formula, case, theory, remark, dopant segregation energy ΔE_seg from the middle of the film (negative when favoured) [eV per N]
vacuum-separated Hf0.5Zr0.5O2 (111) slab containing 6 cation planes and constructed from the non-centrosymmetric orthorhombic structure (space group Pca2_1), "polar axis c, Hf and Zr in alternate planes, with 1 × (OH⁻ added on the positive face and H⁺ added on the negative face), doped with 2 N for O and 1 O vacancy per 45 Å² cell, dopants in the outermost cation layer at the polarization's negative face", LDA on r2SCAN+rVV10 geometries, the same calculation in r2SCAN+rVV10 missed its lab check; includes a lasting rearrangement of the host, -0.577
isolated slab with 6 metal-atom layers built from bulk P21/c ZrO2 in the (-111) orientation, "bare, doped with 1 N for O and 1 F for O per 44 Å² cell, dopants in the outermost cation layer", r2SCAN+rVV10, this method missed its lab check, -0.707